DFT results

CaPtN (P4_2/mmc, no. 131), (110) plane strained biaxially by +4.5%, remaining dimensions unchanged | PET-MAD-S 1.6 (machine-learned potential) | strain energy Es 43.29 meV per atom | average in-plane stress (σxx + σyy)/2 (tensile > 0) 8.276 GPa
Zn3MoN4 (Pmn2_1, no. 31), under biaxial strain of -1% in the (001) plane | GGA-PBEsol | strain energy Es 2.117 meV per atom | average in-plane stress (σxx + σyy)/2 (tensile > 0) -2.860 GPa
CdPbF6 (R-3), +1.5% biaxial strain in the (0001) plane | DFT-LDA | strain energy Es 0.697 meV per atom | average in-plane stress (σxx + σyy)/2 (tensile > 0) 0.492 GPa
orthorhombic barium titanium oxide, +1.12% shear deformation between [100] and [001] | GGA-PBEsol | strain energy Es 0.335 meV per atom | tangential stress 1.043 GPa
3C-SiC (F-43m), +1% biaxial strain in the (111) plane | EDIP (force field) | strain energy Es 3.252 meV per atom | average in-plane stress (σxx + σyy)/2 (tensile > 0) 4.959 GPa
BiBr3 (C2/m), -0.5% biaxial strain in the (001) plane | r2SCAN+rVV10 | strain energy Es 0.165 meV per atom | average in-plane stress (σxx + σyy)/2 (tensile > 0) -0.150 GPa
SnPbGe4S2Te4 (Cm, no. 8), under biaxial strain of -1.5% in the (001) plane | GGA-PBEsol | strain energy Es 2.443 meV per atom | average in-plane stress (σxx + σyy)/2 (tensile > 0) -1.006 GPa
Rb2Ca2SbBi (P4mm, no. 99), uniaxially strained by +1.5% along [100] | DFT-LDA | strain energy Es 0.837 meV per atom | uniaxial stress (+ tensile, − compressive) 0.500 GPa
AgCu2PS4 (Pmn2_1, no. 31), uniaxially strained by +1.6% along [010] | r²SCAN | strain energy Es 1.076 meV per atom | uniaxial stress (+ tensile, − compressive) 1.180 GPa
CaIrSn (P4/nmm, no. 129), (001) plane strained biaxially by +3%, remaining dimensions unchanged | PET-OMat-S (machine-learned potential) | strain energy Es 21.79 meV per atom | average in-plane stress (σxx + σyy)/2 (tensile > 0) 4.463 GPa
SiN2 (Pa-3, no. 205), uniaxially strained by +2% along [111] | N12 | strain energy Es 7.371 meV per atom | uniaxial stress (+ tensile, − compressive) 16.99 GPa
CuAl (Pm-3m, no. 221), (001) plane strained biaxially by +2.4%, remaining dimensions unchanged | HSE (remark: doubtful) | strain energy Es 9.868 meV per atom
cadmium germanium diphosphide chalcopyrite, under biaxial strain of +0.5% in the (001) plane | DFT-LDA | strain energy Es 0.307 meV per atom | average in-plane stress (σxx + σyy)/2 (tensile > 0) 0.503 GPa
Ca2AsPS6 (R3, no. 146), under biaxial strain of +1% in the (0001) plane | MACE-MPA-0+D3(BJ) (machine-learned potential) | strain energy Es 1.150 meV per atom | average in-plane stress (σxx + σyy)/2 (tensile > 0) 0.787 GPa
Ba3SrO4 (Pm-3m), +3% shear strain between [110] and [001] | CHGNet 0.3.0 (machine-learned potential) | strain energy Es 1.592 meV per atom | tangential stress 0.791 GPa
CsCoS2 (Immm), -3.6% uniaxial strain along [001] | MACE-MPA-0 (machine-learned potential) (remark: doubtful: it relaxed to a cell whose proportions differ from the given one's by over 8%) | strain energy Es 1.378 meV per atom | uniaxial stress (+ tensile, − compressive) -0.417 GPa
InAl2P2Sb (P3m1, no. 156), under biaxial strain of +2.4% in the (0001) plane | PET-OMAD-S (machine-learned potential) | strain energy Es 10.27 meV per atom | average in-plane stress (σxx + σyy)/2 (tensile > 0) 2.761 GPa
KRb3Cl4F4 (Amm2, no. 38), +3.6% shear deformation between [001] and [100] | GGA-PBEsol | strain energy Es 0.390 meV per atom | tangential stress 0.148 GPa
NaAlSe2 (C2, no. 5), uniaxially strained by +1.2% along [010] | MACE-MPA-0 (machine-learned potential) | strain energy Es 0.354 meV per atom | uniaxial stress (+ tensile, − compressive) 0.253 GPa
Ca3AlO (Pm-3m, no. 221), uniaxially strained by -0.5% along [110] | GGA-PBEsol (remark: doubtful: the k-mesh, or the interpolation on it, may be too coarse) | strain energy Es 0.171 meV per atom | uniaxial stress (+ tensile, − compressive) -0.471 GPa
Cd2Zn4S3Se3 (P3m1, no. 156), (10-10) plane strained biaxially by +1%, remaining dimensions unchanged | GGA-PBEsol | strain energy Es 2.068 meV per atom | average in-plane stress (σxx + σyy)/2 (tensile > 0) 1.444 GPa
InGa3P4 (P3m1), -3.6% biaxial strain in the (10-10) plane | GGA-PBEsol | strain energy Es 30.54 meV per atom | average in-plane stress (σxx + σyy)/2 (tensile > 0) -6.565 GPa
Li2AlIrO4 (P2/m, no. 10), under biaxial strain of +1% in the (100) plane | GGA-PBEsol | strain energy Es 2.153 meV per atom | average in-plane stress (σxx + σyy)/2 (tensile > 0) 3.837 GPa
InGaAl2O6 (R-3), +1% uniaxial strain along [0001], other dimensions held | PET-OMAD-S (machine-learned potential) | strain energy Es 0.879 meV per atom | uniaxial stress (+ tensile, − compressive) 2.613 GPa
NbIr3 (Pm-3m, no. 221), uniaxially strained by +3% along [110] | PET-MAD-S 1.6 (machine-learned potential) | strain energy Es 18.66 meV per atom | uniaxial stress (+ tensile, − compressive) 12.68 GPa
ScIn2AlN4 (R-3m, no. 166), under biaxial strain of +3.6% in the (0001) plane | vdW-DF-cx | strain energy Es 37.97 meV per atom | average in-plane stress (σxx + σyy)/2 (tensile > 0) 13.84 GPa
In3GaSe2S2 (R3m, no. 160), uniaxially strained by +1.5% along [11-20] | r2SCAN+D3(BJ) | strain energy Es 1.290 meV per atom | uniaxial stress (+ tensile, − compressive) 1.026 GPa
CrB-type NbB (Cmcm), +4.5% biaxial strain in the (010) plane, other dimensions held | PET-OMat-S (machine-learned potential) | strain energy Es 82.72 meV per atom | average in-plane stress (σxx + σyy)/2 (tensile > 0) 23.14 GPa
PtCu3 (Pm-3m, no. 221), under biaxial strain of +2.4% in the (001) plane | MEAM (force field) | strain energy Es 5.452 meV per atom | average in-plane stress (σxx + σyy)/2 (tensile > 0) 2.734 GPa
aluminium thiophosphate (I-4, no. 82), under biaxial strain of -3% in the (001) plane | PET-OMAD-S (machine-learned potential) | strain energy Es 2.394 meV per atom | average in-plane stress (σxx + σyy)/2 (tensile > 0) -0.375 GPa
Hg4Zn3Se2Te5 (R3m, no. 160), under biaxial strain of +1.6% in the (11-20) plane | r²SCAN | strain energy Es 3.724 meV per atom | average in-plane stress (σxx + σyy)/2 (tensile > 0) 1.213 GPa
MgHgS2 (P-4m2), -3% uniaxial strain along [100] | GGA-PBEsol | strain energy Es 3.333 meV per atom | uniaxial stress (+ tensile, − compressive) -1.474 GPa